{"compound": "Zr5SnGe2", "space_group": "Fmmm", "system": "substitutional Ga impurity at the Sn site, 1 out of 4", "method": "DFT (PBEsol)", "substitutional energy [eV]": 0.5}
{"compound": "BaPd2P2", "space_group": "Cmme", "system": "substitutional Pt impurity at the Pd site (4-fold site), 1 out of 12", "method": "DFT (r2SCAN)", "remark": "doubtful: the cells may differ in a second way, such as a distortion that only some of them made, so their differences needn't come from the stated change", "substitutional energy [eV]": -0.3}
{"compound": "ZrCo2Zn", "space_group": "Fm-3m", "system": "substitutional Ni impurity at the Co site, 1 out of 16", "method": "SevenNet-l3i5 (machine-learned potential)", "substitutional energy [eV]": -0.2}
{"compound": "C54 RuAl2", "system": "substitutional Ag impurity at the Ru site, 1 out of 8", "method": "DFT (PBEsol)", "substitutional energy [eV]": 3.0}
{"compound": "cubic perovskite CsCdF3", "space_group": "Pm-3m", "system": "Hg substituting for Cd, 1 in 7", "method": "DFT (LDA)", "remark": "doubtful: it includes the strain energy of another functional's geometry", "substitutional energy [eV]": 2.2}
{"compound": "TaIrCo4", "space_group": "F-43m", "system": "substitutional Zn impurity at the Co site, 1 out of 16", "method": "DFT (PBEsol)", "substitutional energy [eV]": 0.0}
{"compound": "HfZrTi4N6", "space_group": "P3m1", "system": "substitutional C impurity at the N site (site 2 of 6), 1 out of 24", "method": "hybrid DFT (HSE06)", "substitutional energy [eV]": 1.3}
{"compound": "NiB", "space_group": "C2/c", "system": "Al substituting for B, 1 in 16", "method": "DFT (PBEsol)", "substitutional energy [eV]": 1.7}
{"compound": "WC-type MoC", "system": "substitutional Pt impurity at the Mo site, 1 out of 18", "method": "PET-OMat-S (machine-learned potential)", "substitutional energy [eV]": 3.0}
{"compound": "Mg2Pb4S3Se3", "space_group": "P1", "system": "As substituting for S (site 2 of 3), 1 in 6", "method": "PET-OMat-S (machine-learned potential)", "substitutional energy [eV]": 1.6}
{"compound": "In5Ga3Se8", "space_group": "Pm", "system": "substitutional I impurity at the Se site (site 8 of 8), 1 out of 16", "method": "r2SCAN+D3(BJ)", "substitutional energy [eV]": 1.3}
{"compound": "Ti2WNi", "space_group": "Fm-3m", "system": "Mo substituting for Ti, 1 in 16", "method": "PET-MAD-S 1.6 (machine-learned potential)", "substitutional energy [eV]": 0.2}
{"compound": "Ca2GeS4", "space_group": "P21", "system": "substitutional Se impurity at the S site (site 3 of 4), 1 out of 16", "method": "hybrid DFT (HSE06)", "substitutional energy [eV]": 0.2}
{"compound": "L12 MnPt3", "space_group": "Pm-3m", "system": "substitutional Nb impurity at the Mn site, 1 out of 8", "method": "SevenNet-0 (machine-learned potential)", "substitutional energy [eV]": -1.4}
{"compound": "AgCu3Al6", "space_group": "P3m1", "system": "substitutional Pd impurity at the Cu site (site 1 of 3), 1 out of 12", "method": "optB88-vdW", "remark": "doubtful: it includes the strain energy of another functional's geometry", "substitutional energy [eV]": -1.7}
{"compound": "Cu2ZnSnS4", "space_group": "I-4", "system": "substitutional Na impurity at the Cu site (site 2 of 2), 1 out of 8", "method": "BEEF-vdW", "remark": "doubtful: it includes the strain energy of another functional's geometry", "substitutional energy [eV]": -1.2}